First-principles data

Formula, Case, Theory, Remark, Result
O interstitial near the amorphous Al2O3/amorphous InGaZn4O7 interface, "0.7 Å into the amorphous Al2O3 from interface 1, bonded to 1 Al + 3 Zn at charge +1, bonded to 1 Al + 1 Ga + 1 Zn at charge -2", HSE06, one site in one model; the defect moves or rebonds away from this site; not converged with the cell's size; this method missed its lab check, "E(0/-2) − EV, with EV of amorphous InGaZn4O7 1.30 eV; E_CBM(a-InGaZn4O7) − ε(0/-2) 1.17 eV; E(0/-2) − EV, with EV of amorphous Al2O3 1.19 eV; E_CBM(a-Al2O3) − ε(0/-2) 4.25 eV"
N-on-O substitutional defect near the amorphous HfO2/amorphous InGaZn4O7 heterointerface, "2.9 Å into the amorphous InGaZn4O7 from interface 2, at a site bonded to 1 Ga + 3 Zn", r²SCAN, one site in one model; a metastable level in HSE06; the glass itself may hold the carrier; includes a wider rearrangement of the stack; not converged with the cell's size; its depth differs with its charge; the same calculation in HSE06 missed its lab check, "E(+2/+1) − EV, with EV of amorphous InGaZn4O7 1.11 eV; E(+1/0) − EV, with EV of amorphous InGaZn4O7 1.29 eV"